We ran LAK on r²SCAN geometries on an H atom (neighbours In at 1.69 Å (which has 4 O); nearest O at 2.07 and 2.71 Å) at an O vacancy holding one H (charge -1; as H on metal; the missing O was bonded to 2 In and 2 Ga; nearest metals Ga at 1.6 Å, Ga at 1.7 Å, In at 2.5 Å, In at 2.9 Å and In at 3.5 Å) in amorphous In-Ga-Zn oxide (In:Ga:Zn = 3:2:1) (remark: such values missed their lab check, which had only other elements; a learned potential made the glass; metals trap two of the electrons, and in HSE06 such forms are almost never as stable as charge +1; includes a lasting rearrangement of the glass) and found that its ²H NMR quadrupolar coupling parameter C_Q is 0.072 MHz and its electric field gradient asymmetry parameter is 0.07.

When an H atom (neighbours Zn at 1.66 Å (which has 3 O), Zn at 1.72 Å (3 O); nearest O at 2.77 and 2.97 Å) at an O vacancy holding one H (charge +1; as H on metal; the missing O was bonded to 1 Ga and 3 Zn; nearest metals Zn at 1.8 Å, Zn at 2.0 Å, Zn at 2.3 Å, Ga at 2.9 Å and Zn at 3.4 Å) in amorphous In-Ga-Zn oxide (In:Ga:Zn = 2:1:3) is calculated with HSE06 on r²SCAN geometries (remark: such values missed their lab check, which had only other elements; a learned potential made the glass), the ²H NMR quadrupolar coupling parameter C_Q is 0.049 MHz and the electric field gradient asymmetry parameter is 0.86.

When an H atom (neighbours Ga at 1.66 Å (which has 4 O), Ga at 1.87 Å (4 O); nearest O at 2.24 and 2.35 Å) at interstitial H (charge -1; as H on metal; nearest metals Ga at 1.7 Å, Ga at 1.9 Å, Ga at 2.7 Å, Ga at 3.3 Å and Ga at 3.4 Å) in a-Ga-Zn-O (cation ratio Ga:Zn = 5:1) is calculated with LAK on r²SCAN geometries (remark: such values missed their lab check, which had only other elements; a learned potential made the glass; usually not the lowest form at this charge), the ²H NMR quadrupolar coupling parameter C_Q is 0.051 MHz and the electric field gradient asymmetry parameter is 0.62.

When an H atom (of a hydroxyl; nearest O at 0.986 and 1.98 Å; its O has In at 2.15 Å (which has 5 O), In at 2.20 Å (6 O), In at 2.25 Å (6 O)) at interstitial H (charge +1; as a hydroxyl; nearest metals In at 2.5 Å, In at 2.7 Å, Ga at 2.7 Å, In at 2.7 Å and In at 2.9 Å) in a-In-Ga-O (cation ratio In:Ga = 2:1) is calculated with r²SCAN (remark: such values missed their lab check, which had only other elements; a learned potential made the glass), the ²H NMR quadrupolar coupling parameter C_Q is 0.230 MHz and the electric field gradient asymmetry parameter is 0.06.